Simulation summary

PBEsol run on β-Si3N4(0001) with 6.0 NH2 and 6.0 NH per nm², band of the scissor of NH2 bonded to Si (3 modes per cell) at the reacting site before the step N-H* + Hf(OMe)4 → N-Hf(OMe)3* + MeOH, 1.5 nm² cell (remark: such values missed their lab check in r2SCAN+rVV10) finished: harmonic wavenumber (intensity-weighted mean) = 1444 cm-1
PBEsol run on otherwise clean Si(001)-2×1, band of the bend of SiH bonded to Ge and two Si (mixed with the motion of the slab's own bonds; the lower in wavenumber of 2 such; one mode per cell) at the reacting site after the step SiH2* → SiH* + H* (bridging neighbouring atoms of two dimers in one row (Si and Ge)), 2.4 nm² cell (remark: the product may have lower forms) finished: harmonic wavenumber = 437 cm-1
rev-vdW-DF2 run on α-cristobalite SiO2(101) with 4.9 NH2 per nm², band of the antisymmetric Si-N stretch of NH bonded to two Si (one mode per cell) at the reacting site after the step N-H* + SiMe3(NMe2) → N-SiMe3* + HNMe2, 1.6 nm² cell (remark: such values missed their lab check in r2SCAN+rVV10; one of several forms of this termination; the product may have lower forms) finished: harmonic wavenumber = 933 cm-1